DFT results

formula  space group  case  theory  remark  result
GaAl5P3As3  Pmm2  neutral P-on-Al antisite (site 5 of 5), 24-atom cell, from the pure elements  HSE06  doubtful: it includes the strain energy of another functional's geometry  formation energy E_f 3.34 eV
AlCu₃Ti₂  Cmmm, No. 65  (010) slab, 19.0 Å film  r2SCAN  -  E_surf 2.02 J/m2
GaFeCsF₆  P312, No. 149  (112̄0) slab, 8.1 Å film  LDA  doubtful: it includes the strain energy of another functional's geometry  E_surf 0.56 J/m2
AlAg₂Ca₅  Fmmm, No. 69  neutral antisite Ag on the Al sublattice, 32-atom cell, from the pure elements  r2SCAN  -  formation energy E_f -0.01 eV
BiPd₄Pt  C2/m, No. 12  -  r2SCAN+SOC  -  density of states within about 0.2 eV of the Fermi energy 0.609 states/eV per atom
Mo₂TaTi  P4mm, No. 99  (110) slab, 6.7 Å film  PBEsol  -  workfunction 4.73 eV
TiV₂O₅  Cmcm, No. 63  -  PBEsol  -  density of states within about 0.4 eV of the Fermi energy 0.676 states/eV per atom; spin polarisation in the vicinity of the Fermi level 91.24 %; modulus of rigidity (Hill average) 45.10 GPa; isotropic Young's modulus in the Voigt–Reuss–Hill (VRH) scheme 124.1 GPa; largest local spin magnetic moment μ_spin 1.439 Bohr magnetons; Poisson's ratio (Voigt–Reuss–Hill average) 0.376
In3GaSb4  Amm2  -  PBEsol  -  formation enthalpy 0.00 eV atom⁻¹
La5Ir2Zn5  C2/m  (100) surface, 11.5 Å film  r2SCAN  -  density of states within about 0.2 eV of the Fermi energy 0.844 states/eV per atom
MgCs₂Br₂Cl₂  I4/mmm, No. 139  -  PBEsol  -  shear sound speed (polycrystalline) 1.486 km s⁻¹; Debye temperature ΘD from the average sound velocity 154.9 K
RhTa  P4/mmm, No. 123  (101) slab, 13.7 Å film  r2SCAN+SOC  -  E_surf 2.39 J/m2
Cu9Al2Ge  P4/mmm  neutral O interstitial, 48-atom cell, from the pure elements  PBEsol  -  formation energy E_f -0.80 eV
Pt₂MnZr  I4/mmm, No. 139  (100) slab, 10.0 Å film  LDA  doubtful: it includes the strain energy of another functional's geometry  E_surf 2.57 J/m2
CoHfSi  P4/nmm, No. 129  (100) slab, 11.1 Å film  HSE06  -  calculated band gap Eg 0.00 eV
WSi₂C₃  Imm2, No. 44  (100) slab, 6.1 Å film  HSE06  -  density of states within about 0.2 eV of the Fermi energy 0.271 states/eV per atom
NbTi₂ScC₄  Imma, No. 74  -  HSE06  -  formation enthalpy -0.86 eV atom⁻¹